Q: What does r2SCAN+rVV10 give for a shorted capacitor of polar (Pca21) Hf0.5Zr0.5O2 (001) between W(110) electrodes (8 cation planes thick, ordered alloy, bcc W strained to fit the film, abrupt single-domain model, polarization counted from cubic fluorite, with V in place of all the outermost cations and 1/2 O added for each outermost cation at its top interface, polarized away from the top interface, planes counted from the interface that the polarization points away from) (remark: not checked against measurements)?
A: The polar cation–anion off-centring along the film normal in cation layer 7 is 0.30 Å.

Task: estimate the r2SCAN+rVV10 result for a short-circuited SrRuO3/PbTiO3/SrRuO3 (001) capacitor with a tetragonal P4mm film and SrO-terminated electrodes (17 cation planes thick, ending in TiO2, cubic perovskite SrRuO3 strained to fit the film, abrupt single-domain model, with Nb in place of all the outermost cations at its top interface, polarized away from the top interface, reached by spontaneous reversal from the opposite polarity, planes counted from the interface that the polarization points away from) (remark: not checked against measurements).
Answer: polar cation–anion off-centring along the film normal in cation layer 7 0.30 Å, polar cation–anion off-centring along the film normal in cation layer 8 0.41 Å, polar cation–anion off-centring along the film normal in cation layer 9 0.31 Å, polar cation–anion off-centring along the film normal in cation layer 10 0.40 Å, polar cation–anion off-centring along the film normal in cation layer 11 0.30 Å and polar cation–anion off-centring along the film normal in cation layer 12 0.39 Å

Task: estimate the r2SCAN+rVV10 result for a shorted capacitor of tetragonal (P4mm) PbTiO3 (001) between Au(001) electrodes (17 cation planes thick, ending in TiO2, fcc Au strained to fit the film, abrupt single-domain model, planes counted from the interface that the polarization points away from) (remark: not checked against measurements; the electrode is strained by up to 5.7%).
Answer: polar cation–anion off-centring along the film normal in cation layer 7 0.28 Å, polar cation–anion off-centring along the film normal in cation layer 8 0.36 Å, polar cation–anion off-centring along the film normal in cation layer 9 0.28 Å, polar cation–anion off-centring along the film normal in cation layer 10 0.36 Å, polar cation–anion off-centring along the film normal in cation layer 11 0.28 Å and polar cation–anion off-centring along the film normal in cation layer 12 0.36 Å

Task: estimate the r2SCAN+rVV10 result for a short-circuited Ru(0001)/wurtzite Zn0.67Mg0.33O(0001)/Ru(0001) capacitor (8 cation planes thick, ordered alloy with zigzag chains of the rarer cation, hcp Ru strained to fit the film, abrupt single-domain model, planes counted from the interface that the polarization points away from) (remark: not checked against measurements).
Answer: polar cation–anion off-centring along the film normal in cation layer 7 0.63 Å and polar cation–anion off-centring along the film normal in cation layer 8 0.69 Å

Q: What does r2SCAN+rVV10 give for a wurtzite-phase Al0.67Sc0.33N (0001) layer between two grounded Si-terminated NiSi2 (111) contacts (8 cation planes thick, ordered alloy with zigzag chains of the rarer cation, fluorite-type NiSi2 strained to fit the film, abrupt single-domain model, polarized from bottom to top, with one N vacancy in the outermost layer at the top interface, one per 83 Å², neutral cell, planes counted from the interface that the polarization points away from) (remark: not checked against measurements)?
A: The polar cation–anion off-centring along the film normal in cation layer 7 is 0.48 Å and the polar cation–anion off-centring along the film normal in cation layer 8 is 0.64 Å.

Q: What does r2SCAN+rVV10 give for a PbTiO3(001) thin-film capacitor (polar tetragonal P4mm phase) with VN(001) electrodes at zero bias (short circuit) (16 cation planes thick, ending in TiO2 below and PbO above, rock-salt VN strained to fit the film, abrupt single-domain model, polarized away from the top interface, planes counted from the interface that the polarization points away from) (remark: not checked against measurements; the electrode is strained by up to 5.3%)?
A: The polar cation–anion off-centring along the film normal in cation layer 7 is 0.48 Å, the polar cation–anion off-centring along the film normal in cation layer 8 is 0.34 Å, the polar cation–anion off-centring along the film normal in cation layer 9 is 0.45 Å, the polar cation–anion off-centring along the film normal in cation layer 10 is 0.32 Å, the polar cation–anion off-centring along the film normal in cation layer 11 is 0.41 Å and the polar cation–anion off-centring along the film normal in cation layer 12 is 0.29 Å.

Task: estimate the r2SCAN+rVV10 result for a wurtzite-phase Al0.67Sc0.33N (0001) layer between two grounded Ta-terminated TaN (111) contacts (8 cation planes thick, ordered alloy with zigzag chains of the rarer cation, rock-salt TaN strained to fit the film, abrupt single-domain model, polarized from bottom to top, with one N vacancy in the outermost layer at the top interface, one per 55 Å², neutral cell, planes counted from the interface that the polarization points away from) (remark: not checked against measurements; the electrode is strained by up to 5.4%; an electrode reconstructed).
Answer: polar cation–anion off-centring along the film normal in cation layer 7 0.49 Å and polar cation–anion off-centring along the film normal in cation layer 8 0.44 Å